{"formula": "SiH₂I adsorbed on Si-terminated MnP-structured RhSi(011) (b < a < c) precovered with 8.2 I nm⁻²", "case": "1.58 nm² surface supercell", "xc": "rev-vdW-DF2", "remark": "the layer rearranges into a higher form than its reference, and a lower one may exist; an adsorbed state may be short-lived", "shortest Si-Rh distance (adsorbate Si, surface Rh) [Å]": 2.38, "shortest H-Rh distance (adsorbate H, surface Rh) [Å]": 1.79, "maximum Si–H bond distance in the adsorbate [Å]": 1.62, "Si–I bond distance in the adsorbate [Å]": 2.60}